Simulation summary

rVV10 run on Ge₂Sc₂Te₅ (space group #164), (0001) biaxial strain, ε = -2.4% finished: V/N = 29 Å3/atom
r2SCAN0 run on ZnMg₂O₃ (space group #15) finished: calculated E_gap = 5.4 eV
PET-OMAD-S (machine-learned potential) run on Ni₂Co₂RuSi₁₀ (space group #160), at p = 3 GPa finished: V/N = 13 Å3/atom
EAM (force field) run on L11 CuNi (space group #166) (remark: without LO-TO splitting) finished: maximum zone-center phonon frequency (no LO-TO splitting) = 287 cm-1